Ta at an interstitial site (Taᵢ) in rhombohedral aluminum trifluoride was studied in r2SCAN, where its d_min(Ta–F), q = +5 equals 1.86 angstrom, its d_min(Ta–F), q = +4 equals 2.00 angstrom, its d_min(Ta–F), q = +2 equals 2.03 angstrom, its d_min(Ta–F), q = +1 equals 2.12 angstrom, its d_min(Ta–F), q = 0 equals 1.99 angstrom and its d_min(Ta–F), q = -1 equals 2.01 angstrom.